Formula; System; Method; Remark; Thermochemical reaction threshold ΔE(0 K) [eV]
gas-phase dissociative ionization e⁻ + NbPhCl4 → NbPhCl3 + Cl⁺ + 2 e⁻; -; PBE0-D3(BJ)//ωB97X-D3(BJ); not checked against measurements; 16.09
gas-phase dissociative electron attachment e⁻ + Htriaz → (CH3)2CHNHNNC(CH3)2⁻ + H; parent molecule: 1,3-diisopropyltriazene; CCSD(T)//ωB97X-D3(BJ); not checked against measurements; 2.68
gas-phase dissociative electron attachment e⁻ + Zr(NHtBu)(OMe)3 → Zr(NHtBu)(OMe)2⁻ + OCH3; -; B2GP-PLYP-D3(BJ)//ωB97X-D3(BJ); not checked against measurements; 4.66
gas-phase dissociative ionization e⁻ + LaCl2(NHtBu) → LaCl2 + NHtBu⁺ (rearranged) + 2 e⁻; -; CCSD(T)//ωB97X-D3(BJ); not checked against measurements; 9.12
dissociative electron attachment to gas-phase ZrF4(PH3) yielding F⁻ and ZrF3(PH3); -; CCSD(T)//ωB97X-D3(BJ); not checked against measurements; 3.44
gas-phase dissociative ionization e⁻ + Ge(MeCp)2 → Ge(MeCp) + MeCp⁺ + 2 e⁻; -; B2GP-PLYP-D3(BJ)//ωB97X-D3(BJ); "not checked against measurements; a ground state's spin is unsure"; 10.73
gas-phase dissociative electron attachment e⁻ + Ir(iPr-amd)(C2H4) → Ir(C2H4) + iPr-amd⁻; iPr-amd: N,N'-diisopropylacetamidinato; r2SCAN-D4//ωB97X-D3(BJ); not checked against measurements; 1.91
ligand-cation channel of electron-impact ionization of ZrCl3(hmds) vapor, giving rearranged hmds⁺, neutral ZrCl3 and 2 e⁻; hmds: bis(trimethylsilyl)amido; PBE0-D3(BJ)//ωB97X-D3(BJ); not checked against measurements; 10.19
gas-phase dissociative electron attachment e⁻ + Co(CO)(NO)(NCMe) → Co(CO)(NO)⁻ + MeCN; NCMe: acetonitrile; CCSD(T)//ωB97X-D3(BJ); "not checked against measurements; some of this molecule's thresholds have a large triples correction"; -0.12
gas-phase dissociative ionization e⁻ + Co(vtms)(CO)2(NO) → Co(vtms)(CO)2⁺ + NO + 2 e⁻; vtms: vinyltrimethylsilane; r2SCAN-D4//ωB97X-D3(BJ); not checked against measurements; 9.21
gas-phase dissociative ionization e⁻ + CoCp(CO)(CNMe) → Co(CO)(CNMe)⁺ + Cp + 2 e⁻; CNMe: methyl isocyanide; ωB97M-V//ωB97X-D3(BJ); not checked against measurements; 8.78
gas-phase ion-pair formation e⁻ + MoO2Cl(NMe2) → MoO2(NMe2)⁺ + Cl⁻ + e⁻; -; CCSD(T)//ωB97X-D3(BJ); "not checked against measurements; some of this molecule's thresholds have a large triples correction"; 8.71